Computed values

crystal; case; theory; remark; result
cleavage of the Si–Ge bond by aqueous F⁻ in the Si(OH)F2-GeH3 cluster model of SiGe; microsolvated by 3 extra waters, 1 mol/L etchant, associative route; ωB97M-V/C-PCM//B3LYP-D4; this method missed its lab check; "Gibbs energy change ΔG for forming the prereaction complex from the separated reactants at 25 °C 15.4 kJ mol⁻¹; free energy of intermediate 1 (adduct) at 25 °C with respect to the separated reactants -17.9 kJ mol⁻¹; relative free energy of TS2 at 25 °C (Si-Ge cleavage, separated reactants taken as zero) 27.9 kJ mol⁻¹; G_rel of intermediate 2 after bond scission and attachment of a new group to the center (25 °C, reference: separated reactants) 10.1 kJ mol⁻¹; ΔG(isolated reactants → IM3) at 25 °C (bond broken and new group on the center in IM3) 24.8 kJ mol⁻¹; Gibbs free energy change from the separated reactants to the product complex at 25 °C -114.5 kJ mol⁻¹"
Ge–Si bond oxidation reaction between GeH2(OH)-SiH3 (cluster representation of SiGe) and the aqueous H2O2/HCl system; 3 additional explicit water molecules, 1 M preassociated etchant, stepwise oxidation; LC-ωPBE-D3(BJ)/SMD//B3LYP-D4; this method missed its lab check; "Gibbs energy change ΔG for forming the prereaction complex from the separated reactants at 25 °C 9.1 kJ mol⁻¹; free energy at 25 °C of the 1st intermediate, before bond scission, taking the separated reactants as zero 75.9 kJ mol⁻¹; ΔG(separated reactants → intermediate 2) at 25 °C (bond cleavage with no replacement) 76.7 kJ mol⁻¹; Gibbs energy of the third transition state relative to the separated reactants (Ge-O forms, O-O breaks and H transfer, 25 °C) 123.2 kJ/mol; Gibbs free energy change from the separated reactants to the product complex at 25 °C -441.1 kJ mol⁻¹"
cleavage of the Ga–O bond by HF in water for the GaCl2(H2O)-OGa(OH)2(H2O) cluster model of Ga2O3; extra explicit waters: 3, etchant: 1 M, path: new group binds to the metal first; ωB97M-V/C-PCM//B3LYP-D4; "this method missed its lab check; includes the metal's uptake of water; the metal may hold too few waters; forms with a further bridge, which can be much lower, were left out"; "Gibbs energy change ΔG for forming the prereaction complex from the separated reactants at 25 °C -14.8 kJ mol⁻¹; Gibbs free energy change at 25 °C from the separated reactants to transition state 1 (Ga-F bond-forming step) 1.9 kJ mol⁻¹; relative free energy of the pre-cleavage intermediate carrying a new non-aqua ligand on the metal (25 °C, sum of isolated reactants set to zero) -22.0 kJ mol⁻¹; relative free energy of TS2 at 25 °C (Ga-O cleavage, separated reactants taken as zero) -5.9 kJ mol⁻¹; Gibbs free energy change from the separated reactants to the product complex at 25 °C -6.2 kJ mol⁻¹"
cleavage of the Si–Si bond in the Si cluster model Si(SiH3)(OH)2-SiH3 by aqueous F⁻; microsolvated by 6 extra waters, 1 mol/L etchant, associative route; LC-ωPBE-D3(BJ)/SMD//B3LYP-D4; this method missed its lab check; "Gibbs energy change ΔG for forming the prereaction complex from the separated reactants at 25 °C 4.2 kJ mol⁻¹; Gibbs free energy change at 25 °C from the separated reactants to transition state 1 (Si-F bond-forming step) 41.0 kJ mol⁻¹; free energy of intermediate 1 (adduct) at 25 °C with respect to the separated reactants 28.3 kJ mol⁻¹; relative Gibbs energy of TS2 (Si-Si cleavage, 25 °C, separated reactants = 0) 55.7 kJ mol⁻¹; G_rel of intermediate 2 after bond scission and attachment of a new group to the center (25 °C, reference: separated reactants) 39.4 kJ mol⁻¹; G_rel of the 3rd TS (H transfer, T = 25 °C, zero at separated reactants) 35.9 kJ mol⁻¹"
water-induced splitting of the Si–N linkage of SiF3-NHSi(OH)3 (a molecular model of silicon nitride) in aqueous media; associative reaction in pure water with 3 more waters included explicitly; LC-ωPBE-D3(BJ)/SMD//B3LYP-D4; this method missed its lab check; "Gibbs energy change ΔG for forming the prereaction complex from the separated reactants at 25 °C 5.8 kJ mol⁻¹; Gibbs free energy change at 25 °C from the separated reactants to transition state 1 (Si-O bond-forming step) 20.0 kJ mol⁻¹; free energy of intermediate 1 (adduct) at 25 °C with respect to the separated reactants -0.4 kJ mol⁻¹; G(INT2, adduct) − G(separated reactants) at 25 °C 8.4 kJ mol⁻¹; G_rel of the 3rd TS (H transfer, T = 25 °C, zero at separated reactants) 11.3 kJ mol⁻¹; relative free energy ΔG of the adduct INT3 at 25 °C with the separated reactants as reference -17.7 kJ mol⁻¹"
the aqueous cleavage of the Si-O bond of Si(OH)2F-OSiH3 (a cluster model of SiO2) by HF; 2 further explicit waters, etchant at 1 mol/L, associative path; r2SCAN-D4/SMD//B3LYP-D4; this method missed its lab check; "Gibbs energy change ΔG for forming the prereaction complex from the separated reactants at 25 °C 11.2 kJ mol⁻¹; free energy of TS1 with respect to the isolated reactants at 25 °C (Si–F formation with 2 H transfers) 36.8 kJ mol⁻¹; free energy of intermediate 1 (adduct) at 25 °C with respect to the separated reactants 19.4 kJ mol⁻¹; ΔG of TS2 vs. separated reactants (H transfer, 25 °C) 24.9 kJ mol⁻¹; G(INT2, adduct) − G(separated reactants) at 25 °C 29.5 kJ mol⁻¹; Gibbs free energy of TS3 (Si-O bond cleavage) relative to the separated reactants at 25 °C 34.8 kJ mol⁻¹"
the aqueous cleavage of the Si-O bond of Si(OSiH3)(OH)2-OH (a cluster model of SiO2) by HF with H3PO4; 3 further explicit waters, etchant at 1 mol/L, its parts already together, associative path; r2SCAN-D4/SMD//B3LYP-D4; this method missed its lab check; "Gibbs energy change ΔG for forming the prereaction complex from the separated reactants at 25 °C 14.1 kJ mol⁻¹; ΔG_TS1 referenced to the separate reactants (Si–F bond making and H transfer, T = 25 °C) 46.0 kJ mol⁻¹; free energy of intermediate 1 (adduct) at 25 °C with respect to the separated reactants 24.1 kJ mol⁻¹; ΔG of TS2 vs. separated reactants (H transfer, 25 °C) 25.5 kJ mol⁻¹; G(INT2, adduct) − G(separated reactants) at 25 °C 28.0 kJ mol⁻¹; Gibbs free energy of TS3 (Si-O bond cleavage) relative to the separated reactants at 25 °C 38.8 kJ mol⁻¹"
acid hydrolysis of the Ge–Si bond in the SiGe cluster model GeH(SiH3)2-SiH3 by aqueous H3O⁺; microsolvated by 3 additional H2O, c(etchant) = 1 mol/L, direct path without an adduct; r2SCAN-D4/SMD//B3LYP-D4; this method missed its lab check; "Gibbs energy change ΔG for forming the prereaction complex from the separated reactants at 25 °C 36.9 kJ mol⁻¹; free-energy barrier from the separated reactants at 25 °C for forming Ge–O and breaking Ge–Si with 2 H transfers 196.1 kJ mol⁻¹; Gibbs free energy change from the separated reactants to the product complex at 25 °C 54.1 kJ mol⁻¹"
Si–N bond scission by aqueous HF/HCl in the SiN_x model cluster SiH(OH)2-NHSiH3; 3 extra explicit H2O, [preassociated etchant] = 1 M, associative mechanism; r2SCAN-D4/SMD//B3LYP-D4; this method missed its lab check; "Gibbs energy change ΔG for forming the prereaction complex from the separated reactants at 25 °C 6.2 kJ mol⁻¹; ΔG_TS1 referenced to the separate reactants (Si–F bond making and H transfer, T = 25 °C) 24.5 kJ mol⁻¹; G(adduct intermediate) − G(separated reactants) at 25 °C -26.5 kJ mol⁻¹; relative free energy of TS2 at 25 °C (Si-N cleavage, separated reactants taken as zero) -21.0 kJ mol⁻¹; Gibbs free energy change from the separated reactants to the product complex at 25 °C -73.9 kJ mol⁻¹"
HF2⁻ attack on a Si(OSiH3)F2-OSiH3 cluster representing SiO2 with Si–O bond rupture in aqueous medium; no further explicit waters, etchant at 1 mol/L, associative path; PBE0-D3(BJ)/SMD//B3LYP-D4; "this method missed its lab check; with so few waters the separated reactants lie too high, so the etchant seems too reactive"; "Gibbs energy change ΔG for forming the prereaction complex from the separated reactants at 25 °C 17.9 kJ mol⁻¹; Gibbs free energy change at 25 °C from the separated reactants to transition state 1 (Si-F bond-forming step) 19.2 kJ mol⁻¹; free energy of intermediate 1 (adduct) at 25 °C with respect to the separated reactants -2.7 kJ mol⁻¹; Gibbs energy change from the separated reactants to transition state 2 (formation of the Si–F bond accompanied by hydrogen transfer) at 25 °C 66.3 kJ mol⁻¹; G(INT2, adduct) − G(separated reactants) at 25 °C 9.2 kJ mol⁻¹; relative free energy ΔG of the adduct INT3 at 25 °C with the separated reactants as reference 5.7 kJ mol⁻¹"
aqueous-phase Ge-O bond scission by HF in the SiGe oxide model cluster Ge(OH)3-OSiH3; 1 extra explicit H2O, 1 M etchant, associative mechanism; PBE0-D3(BJ)/SMD//B3LYP-D4; this method missed its lab check; "Gibbs energy change ΔG for forming the prereaction complex from the separated reactants at 25 °C 19.2 kJ mol⁻¹; free energy of TS1 with respect to the isolated reactants at 25 °C (Ge–F formation with 2 H transfers) 48.4 kJ mol⁻¹; ΔG(TS2, 2 H transfers) vs. separated reactants at 25 °C 42.5 kJ mol⁻¹; G(INT2, adduct) − G(separated reactants) at 25 °C 25.5 kJ mol⁻¹; Gibbs free energy of TS3 (Ge-O bond cleavage) relative to the separated reactants at 25 °C 29.9 kJ mol⁻¹; Gibbs free energy change from the separated reactants to the product complex at 25 °C 16.9 kJ mol⁻¹"
the aqueous cleavage of the Si-O bond of Si(CH3)2(OH)-OH (a cluster model of a low-k organosilicate) by acid hydrolysis with H3O⁺; 3 further explicit waters, etchant at 1 mol/L, associative path; ωB97M-V/C-PCM//B3LYP-D4; "this method missed its lab check; probably too high, as the hydronium must stay beside the bond"; "Gibbs energy change ΔG for forming the prereaction complex from the separated reactants at 25 °C 25.7 kJ mol⁻¹; G(adduct intermediate) − G(separated reactants) at 25 °C 71.5 kJ mol⁻¹; Gibbs free energy change from the separated reactants to the product complex at 25 °C 25.0 kJ mol⁻¹"
the aqueous cleavage of the Ti-O bond of TiF3-OTi(OH)3 (a cluster model of TiO2) by HF2⁻; 3 further explicit waters, etchant at 1 mol/L, a path on which the metal first binds the new group; ωB97M-V/C-PCM//B3LYP-D4; "this method missed its lab check; includes the metal's uptake of water; the metal may hold too few waters; forms with a further bridge, which can be much lower, were left out"; "Gibbs energy change ΔG for forming the prereaction complex from the separated reactants at 25 °C -60.1 kJ mol⁻¹; ΔG_TS1 referenced to the separate reactants (Ti–F bond making and H transfer, T = 25 °C) -43.2 kJ mol⁻¹; relative Gibbs energy of intermediate 1 (bond intact, new group other than H2O on the metal center, 25 °C, separated reactants = 0) -96.0 kJ mol⁻¹; Gibbs energy change from the separated reactants to transition state 2 (formation of the Ti–F bond accompanied by hydrogen transfer) at 25 °C -58.9 kJ mol⁻¹; free energy of intermediate 2, with the bond unbroken and a new non-aqua ligand on the metal centre, relative to the isolated reactants at 25 °C -114.6 kJ mol⁻¹"
the aqueous cleavage of the Al-N bond of AlCl2(H2O)-NHAl(OH)2(H2O) (a cluster model of AlN) by acid hydrolysis with H3O⁺; 3 further explicit waters, etchant at 1 mol/L, hydrolysis; ωB97M-V/SMD//B3LYP-D4; "this method missed its lab check; includes the metal's uptake of water; the metal may hold too few waters; forms with a further bridge, which can be much lower, were left out"; "Gibbs energy change ΔG for forming the prereaction complex from the separated reactants at 25 °C -19.0 kJ mol⁻¹; activation free energy ΔG‡ for breaking the Al-N bond at 25 °C (referenced to infinitely separated reactants) 21.3 kJ mol⁻¹; Gibbs free energy change from the separated reactants to the product complex at 25 °C -86.2 kJ mol⁻¹"
breaking of the Si-O bond in a cluster model of SiO2, SiF3-OSiH3, by aqueous H2O2 along a pathway that preserves the latter's O-O bond; microsolvated by 3 extra waters, 1 mol/L etchant, associative route; ωB97M-V/SMD//B3LYP-D4; this method missed its lab check; "Gibbs energy change ΔG for forming the prereaction complex from the separated reactants at 25 °C 28.7 kJ mol⁻¹; Gibbs free energy change at 25 °C from the separated reactants to transition state 1 (Si-O bond-forming step) 35.8 kJ mol⁻¹; free energy of intermediate 1 (adduct) at 25 °C with respect to the separated reactants 18.7 kJ mol⁻¹; ΔG of TS2 vs. separated reactants (H transfer, 25 °C) 33.0 kJ mol⁻¹; G(INT2, adduct) − G(separated reactants) at 25 °C 21.7 kJ mol⁻¹; Gibbs free energy of TS3 (Si–O bond formation with H transfer) relative to the separated reactants at 25 °C 52.8 kJ mol⁻¹"
aqueous Si–Si hydrolysis of the silicon model cluster Si(SiH3)(OH)2–SiH3; +4 explicit H2O, pure H2O, direct, no adduct; LC-ωPBE-D3(BJ)/SMD//B3LYP-D4; this method missed its lab check; "Gibbs energy change ΔG for forming the prereaction complex from the separated reactants at 25 °C 14.8 kJ mol⁻¹; free energy of the first transition state (Si–O bond formation, Si–Si bond breaking and hydrogen transfer) with respect to the isolated reactants at 25 °C 102.1 kJ mol⁻¹; G_rel of the intermediate after bond scission and attachment of a new group to the center (25 °C, reference: separated reactants) 86.8 kJ mol⁻¹; Gibbs free energy change from the separated reactants to the product complex at 25 °C -80.9 kJ mol⁻¹"
acid hydrolysis of the Si–Si bond in the silicon cluster model SiH(SiH3)F-SiH3 by H3O⁺ in aqueous solution; microsolvated by 3 extra waters, 1 mol/L etchant, associative route; LC-ωPBE-D3(BJ)/SMD//B3LYP-D4; "this method missed its lab check; probably too high, as the hydronium must stay beside the bond"; "Gibbs energy change ΔG for forming the prereaction complex from the separated reactants at 25 °C 38.7 kJ mol⁻¹; G(adduct intermediate) − G(separated reactants) at 25 °C 59.9 kJ mol⁻¹; ΔG(TS2) vs. separated reactants (Si–Si cleavage, 2 H transfers, 25 °C) 167.7 kJ mol⁻¹; Gibbs free energy change from the separated reactants to the product complex at 25 °C -46.0 kJ mol⁻¹"
rupture of the Si–N bond between Si(NH2)2 and NH in ring Si(NH2)2NH(SiH2NH)3 (cluster model of silicon nitride) by H2O in water; associative reaction in pure water with 3 more waters included explicitly; r2SCAN-D4/SMD//B3LYP-D4; this method missed its lab check; "Gibbs energy change ΔG for forming the prereaction complex from the separated reactants at 25 °C 7.3 kJ mol⁻¹; Gibbs free energy change at 25 °C from the separated reactants to transition state 1 (Si-O bond-forming step) 73.6 kJ mol⁻¹; free energy of intermediate 1 (adduct) at 25 °C with respect to the separated reactants -9.3 kJ mol⁻¹; ΔG of TS2 vs. separated reactants (H transfer, 25 °C) 32.7 kJ mol⁻¹; G(INT2, adduct) − G(separated reactants) at 25 °C 30.9 kJ mol⁻¹; relative free energy ΔG of the adduct INT3 at 25 °C with the separated reactants as reference 12.7 kJ mol⁻¹"
aqueous SiF3-CH2CH2SiH3 + F⁻ reaction (Si-C cleavage, SiC or SiCO cluster model); microsolvated by 3 extra waters, 1 mol/L etchant, associative route; PBE0-D3(BJ)/SMD//B3LYP-D4; this method missed its lab check; "Gibbs energy change ΔG for forming the prereaction complex from the separated reactants at 25 °C 31.0 kJ mol⁻¹; Gibbs energy of the first transition state relative to the separated reactants (Si-F forms and Si-O forms, 25 °C) 98.9 kJ/mol; G(adduct intermediate) − G(separated reactants) at 25 °C 30.3 kJ mol⁻¹; Gibbs energy at 25 °C of the second transition state, where the Si–C bond is cleaved and hydrogen is transferred, referenced to infinitely separated reactants 123.0 kJ mol⁻¹; Gibbs free energy change from the separated reactants to the product complex at 25 °C -96.5 kJ mol⁻¹"
the aqueous cleavage of the Si-Si bond of Si(OH)3-SiF3 (a cluster model of silicon) by HF; 3 further explicit waters, etchant at 1 mol/L, associative path; ωB97M-V/SMD//B3LYP-D4; this method missed its lab check; "Gibbs energy change ΔG for forming the prereaction complex from the separated reactants at 25 °C 16.9 kJ mol⁻¹; free energy of TS1 with respect to the isolated reactants at 25 °C (Si–F formation with 2 H transfers) 31.9 kJ mol⁻¹; free energy of intermediate 1 (adduct) at 25 °C with respect to the separated reactants 9.2 kJ mol⁻¹; relative Gibbs energy of TS2 (Si-Si cleavage, 25 °C, separated reactants = 0) 33.7 kJ mol⁻¹; G_rel of intermediate 2 after bond scission and attachment of a new group to the center (25 °C, reference: separated reactants) -0.9 kJ mol⁻¹; Gibbs free energy change from the separated reactants to the product complex at 25 °C -126.2 kJ mol⁻¹"
Ge–Ge bond rupture on HF2⁻ attack in aqueous medium (germanium represented by the cluster GeH2(GeH3)–GeH3); microsolvated by 4 additional H2O, c(etchant) = 1 mol/L, direct path without an adduct; ωB97M-V/SMD//B3LYP-D4; this method missed its lab check; "Gibbs energy change ΔG for forming the prereaction complex from the separated reactants at 25 °C 24.1 kJ mol⁻¹; G_rel of the intermediate after bond scission and attachment of a new group to the center (25 °C, reference: separated reactants) 141.9 kJ mol⁻¹"
rupture of the Si–O bond of Si(NH2)(OH)2-OSiH3 (a model cluster for silicon oxynitride) by a water molecule with the aid of NH3 in aqueous solution; microsolvated by 3 extra waters, 1 mol/L etchant, associative route; ωB97M-V/C-PCM//B3LYP-D4; this method missed its lab check; "Gibbs energy change ΔG for forming the prereaction complex from the separated reactants at 25 °C 26.7 kJ mol⁻¹; ΔG_TS1 referenced to the separate reactants (Si–O bond making and H transfer, T = 25 °C) 56.3 kJ mol⁻¹; G(adduct intermediate) − G(separated reactants) at 25 °C 26.5 kJ mol⁻¹; relative free energy of TS2 at 25 °C (Si-O cleavage, separated reactants taken as zero) 72.4 kJ mol⁻¹; Gibbs free energy change from the separated reactants to the product complex at 25 °C 31.1 kJ mol⁻¹"
cleavage of the Si–O bond by HF in water for the Si(OH)F2-OSiH3 cluster model of SiO2; 1 extra explicit H2O, 1 M etchant, associative mechanism; r2SCAN-D4/SMD//B3LYP-D4; this method missed its lab check; "Gibbs energy change ΔG for forming the prereaction complex from the separated reactants at 25 °C 16.4 kJ mol⁻¹; ΔG_TS1 referenced to the separate reactants (Si–F bond making and H transfer, T = 25 °C) 33.5 kJ mol⁻¹; free energy of intermediate 1 (adduct) at 25 °C with respect to the separated reactants 32.3 kJ mol⁻¹; ΔG of TS2 vs. separated reactants (H transfer, 25 °C) 37.7 kJ mol⁻¹; G(INT2, adduct) − G(separated reactants) at 25 °C 7.6 kJ mol⁻¹; ΔG(TS3, 2 H transfers) vs. separated reactants at 25 °C 41.5 kJ mol⁻¹"
aqueous-phase Si–N bond scission by H3PO4 + H3O⁺ in the SiCN model cluster Si(CH2SiH3)(OH)2-NHSiH3; 3 extra explicit H2O, [preassociated etchant] = 1 M, associative mechanism; r2SCAN-D4/SMD//B3LYP-D4; this method missed its lab check; "Gibbs energy change ΔG for forming the prereaction complex from the separated reactants at 25 °C 10.6 kJ mol⁻¹; Gibbs free energy change at 25 °C from the separated reactants to transition state 1 (Si-O bond-forming step) 40.4 kJ mol⁻¹; G(adduct intermediate) − G(separated reactants) at 25 °C 11.4 kJ mol⁻¹; Gibbs free energy change from the separated reactants to the product complex at 25 °C -51.0 kJ mol⁻¹"